Simulation summary

1. AgAlO2 (Pna21), (210) surface: r2SCAN specific surface energy 1.3 J/m^2
2. Zr5Si3 (I4/mcm), (100) surface: r2SCAN specific surface energy 1.9 J/m^2
3. Zr3AlO (Cmcm, #63), (130) surface: r2SCAN specific surface energy 1.6 J/m^2
4. Cd6RhO8 (Fm-3m, #225), (311) surface: r2SCAN specific surface energy 1.1 J/m^2
5. ZnSnF4 (P-1), (1-10) surface: r2SCAN specific surface energy 0.3 J/m^2
6. Tl2Mn3F8 (R-3m), (0001) surface: r2SCAN+U specific surface energy 0.1 J/m^2
7. Cd2Sb2O7 (Fd-3m), (331) surface: r2SCAN (remark: may be polar) specific surface energy 1.7 J/m^2
8. HoBiS3 (R3c, #161), (01-12) surface: r2SCAN specific surface energy 0.4 J/m^2
9. Mg2Cd3TeS4 (Cmc21), (110) surface: r2SCAN specific surface energy 0.5 J/m^2
10. Ru2GeP (P21/c, #14), (100) surface: r2SCAN specific surface energy 1.8 J/m^2
11. Li2CaSiO4 (I-42m, #121), (001) surface: r2SCAN (remark: may be polar) specific surface energy 2.2 J/m^2
12. NbWB3 (Cmcm), (170) surface: r2SCAN specific surface energy 2.2 J/m^2